Q: What does PBEsol on HSE06 geometries give for the Ti–Al complex (Ti_Ga–Al_Ga) in monoclinic gallium(III) oxide (charge 0, spin 1/2, on the Ga site with 6 O at a mean 2.00 Å and the Ga site with 6 O at a mean 2.00 Å, about C1 symmetry, nucleus: Ti with 6 O at 1.96 to 2.15 Å, part of the defect and with the most spin) (remark: transition-metal guests' couplings missed their lab check; the orbital term is left out, and may be large)?
A: The ⁴⁷Ti anisotropic hyperfine coupling b (A∥ = a + 2b) is 12.2 MHz.